DFT results

Sc<sub>4</sub>Zr<sub>2</sub>TiO<sub>12</sub> (R-3, No. 148)
functional: PBE
mixing energy relative to Sc<sub>4</sub>Ti<sub>3</sub>O<sub>12</sub> and Sc<sub>4</sub>Zr<sub>3</sub>O<sub>12</sub> in the R-3 structure: 21.41 meV atom⁻¹